Calculations on Zn2GeAs3 (Cm, no. 8) with hybrid DFT (HSE06) (remark: doubtful: it includes the strain energy of another functional's geometry) yield an energy of formation of -0.15 eV/atom.